Calculated properties

Within rev-vdW-DF2, the reaction Mo(PhEt)2* + O* → Mo(PhEt)* + cyclo[C(CH2CH3)(O)CHCHCHCHCH]* on Mo(321) (PhEt: ethylbenzene) (remark: close to its periodic image, so may depend on the cell's size; the saddle is only one stage's, and another may be higher; DFT didn't follow the whole path) is found to have a d(Mo–C) at the transition state for the bond being cleaved of 3.71 Å, a d(C–O) at the transition state for the incipient bond of 1.46 Å, an imaginary frequency of the transition state (magnitude, rigid slab) of 39 cm⁻¹, a q_Bader(ads) at the TS of -2.01 e and a zero-point energy contribution to the forward activation barrier of 0.02 eV.